Calculated properties

## α-cristobalite SiO2(101) with 4.9 F per nm², ligand transfer F* + Hhfac → hfac* + HF, which hands hfac to a top Si atom (originally bonded to 3 O and 1 F), 1.63 nm² cell
r2SCAN+rVV10 results
length of the O–Si bond formed in the reaction, in the product geometry: 1.63 Å

## AlN, N on the Al site, charge -3, spin 1/2, about C1 symmetry, nucleus: N with 1 N at 1.34 Å and 2 Al at 1.79 to 1.97 Å, part of the defect and with the most spin
r2SCAN on HSE06 geometries results
¹⁴N NQCC: -4.50 MHz
net spin within the atom's Voronoi cell: 0.436 electrons

## YAG (Y₃Al₅O₁₂) (space group Ia3̄d), Al-site Zn, substitutional on Wyckoff letter d (multiplicity 24), surrounded by 4 oxygen atoms averaging 1.77 Å away
HSE06 results
remark: a charge may not be stable; the host's gap may be too narrow; not checked against measurements
(+3/+2) defect level above the top of the valence band: 0.13 eV
(+3/+2) defect level below the bottom of the conduction band: 6.16 eV

## In-Ga-Zn oxide (amorphous, 1:3:6 metal atomic ratio), Ga atom (neighbours O at 1.82, 1.84 and 1.88 Å; nearest metal Ga at 2.72 Å; 2.82 Å from the defect) with the most spin in its sphere at an O vacancy holding one H (charge 0; as H on metal; the missing O was bonded to 1 Ga and 3 Zn; nearest metals Ga at 1.8 Å, Zn at 1.9 Å, Zn at 2.4 Å, Zn at 2.7 Å and Ga at 2.9 Å)
HSE06 on r2SCAN geometries results
remark: not checked against measurements; a learned potential made the glass; it may ionize in a larger cell; this method's Ga and In couplings were 30 to 70% too small in two measured radicals; the isotropic part lacks core polarization; this form is never the stable one in HSE06
isotropic hyperfine coupling a_iso of gallium-69: 1377 MHz
⁶⁹Ga principal hyperfine coupling (smallest in magnitude): 1324 MHz
⁶⁹Ga hyperfine tensor eigenvalue of second-largest magnitude: 1329 MHz
largest-magnitude principal value of the ⁶⁹Ga hyperfine tensor: 1478 MHz

## bare Mo(110) slab, reaction MoCl5 → MoCl4* + Cl* at a full inhibitor layer of 3-hexyne (bound by hexyne → C6H9* + ½ H2; 3.3 per nm²), less one molecule per cell,, 1.54 nm² supercell, gas pressure 10 Pa
transition-state theory on rev-vdW-DF2//r2SCAN+rVV10 results
remark: not checked against measurements; an unconfirmed saddle; other bonds change too; the product can fall back, so it assumes a further step that takes 1 s; with estimated vibrations
log10(net TOF / s⁻¹) at 250 °C, without competing reactions: 3.8
log10(net TOF / s⁻¹) at 400 °C, without competing reactions: 3.1
log10(net TOF / s⁻¹) at 550 °C, without competing reactions: 2.5

## 8-formula-unit anatase TiO₂ cell containing 1 In_Ti and 1 F_O, lowest arrangement found, stress-free, space group Cmm2, the ideal anatase cell's axes a ≤ b, single domain at 0 K and fixed strain
PBEsol results
remark: the same calculation in r2SCAN+rVV10 missed its lab check
orientationally averaged static dielectric constant: 52.2
static dielectric constant along a: 46.7
total (electronic + ionic) dielectric constant along b: 85.2
static permittivity εc: 24.8

## monoclinic ZrO₂ (space group P2₁/c), O-site Cl, charge 0, spin 1/2, on the O site with 3 Zr at a mean 2.09 Å, about C1 symmetry, nucleus: Zr with 7 O at 2.06 to 2.28 Å, 3.12 Å from the atom with the most spin
DD-PBE0 on HSE06 geometries results
remark: not checked against measurements
CQ(⁹¹Zr): -8.50 MHz

## the reaction NiCp2* → Ni(cyclo[CCHCHCHCH])(Cp)* + H* on Ni-terminated δ-Ni2Si(100) (axes b < a < c)
harmonic transition-state theory on RPBE//rev-vdW-DF2 results
log10 of the forward rate constant in s⁻¹ at 200 °C: 2.4
log10 of the forward rate constant in s⁻¹ at 300 °C: 4.3
log10 of the forward rate constant in s⁻¹ at 400 °C: 5.7
log10 kb (s⁻¹ per site, unit coverages) at 300 °C: -8.0
log10 of the fraction of gas-phase collisions with the surface that lead to reaction at 300 °C: -10.3

## rhombohedral ZnInGaO₄ (space group R3m), Ga-site Re
r2SCAN results
remark: the spin is unsure
on-site magnetic moment of Re in the +2 charge state, integrated over the PAW sphere: 1.55 Bohr magnetons
on-site magnetic moment of Re in the +1 charge state, integrated over the PAW sphere: 2.33 Bohr magnetons
on-site magnetic moment of Re in the 0 charge state, integrated over the PAW sphere: 3.06 Bohr magnetons

## Si(CH3)(OC(CF3)(CHC(CF3)(O))) adsorbed on Ru(0001)
rev-vdW-DF2 results
d(Si_ads–Ru_surf), shortest: 2.35 Å
d(C_ads–Ru_surf), shortest: 2.12 Å
d(O_ads–Ru_surf), shortest: 2.21 Å
carbon–silicon bond length in the adsorbate: 1.87 Å
silicon–oxygen bond length in the adsorbate: 1.68 Å
maximum O–C bond distance in the adsorbate: 1.40 Å

## TiO₂:Sn (rutile, 1 Sn_Ti in 8 f.u.), (110) layer lattice-matched to MoO₂ by in-plane strain, Cm symmetry, axes labeled as in ideal rutile with a no longer than b
LDA results
remark: not checked against measurements
cell length a: 4.734 Å
unit cell parameter b: 4.734 Å
unit-cell dimension c: 2.758 Å
formula unit volume Vfu: 30.89 Å^3
maximum deviation from 90° of the angles between lattice vectors: 1.9 °

## wz-Al₀.₆₇Sc₀.₃₃N with a cation-site La concentration of 8.33%, -3% biaxially strained (0001) film, disorder represented by a single Al₂₈Sc₁₆La₄N₄₈ SQS, concerted polarization flip through the flat-layered hexagonal structure
r2SCAN+rVV10 results
remark: not checked against measurements
transition-state energy for polarization switching, relative to the initial polar state: 457.6 meV per formula unit
energy difference between the reversed and initial states at fixed dopant positions: 12.2 meV per formula unit
half the switched polarization along c: 121.8 μC/cm²